First-principles data

At the PBEsol level, the band of the Si-H stretch of SiH bonded to three Si (3 modes per cell) at the reacting site after the step AsH3(g) → AsH2* + H* (at two bonded surface atoms (bare Si and bare Si)) on (110)-oriented silicon with hydrogen surface termination outside the reaction site (computational cell 1.3 nm² in area) (remark: not checked against measurements; the product may have lower forms) shows an infrared intensity per cell for polarization perpendicular to the surface of 16 km/mol.
According to PBEsol, the band of the C-H stretch of CH3 bonded to N (2 modes per cell) at the reacting site before the step O-H* + O-SiMe2(NMe2)* → (O)2SiMe2* + HNMe2 (earlier: SiMe2(NMe2)2 binds at O-H and loses NMe2 as HNMe2) on amorphous SiO2 surface carrying 4.1 × 10¹⁴ OH/cm² (computational cell 1.5 nm² in area) (remark: not checked against measurements; one small patch, and a learned potential made the glass; rough, from few k-points) has a per-cell infrared absorption intensity summed over x and y in the surface plane of 34 km/mol.